Calculated properties

| formula | system | theory | remark | result |
|---|---|---|---|---|
| matlockite-type strontium fluorochloride | native Sr interstitial | r2SCAN with HSE06 band edges | further charges may be stable | ZPL for capture of a valence-band hole (initial charge state +1) 5.75 eV; relaxation energy for hole capture in charge state +1 0.96 eV; average phonon energy for hole capture in charge state +1 29 meV; lower bound on the Huang–Rhys factor S for hole capture in charge state +1 33.3; classical activation barrier to radiationless hole capture at a centre of charge +1 5.93 eV; photoluminescence peak energy for radiative recombination of a valence-band hole with the defect in charge state +1 4.78 eV |
| trigonal magnesium antimonide | (01-11) face, top layer Sb, then Mg | r2SCAN+rVV10 | - | direction-averaged surface stress (tensile positive) -0.2 N/m |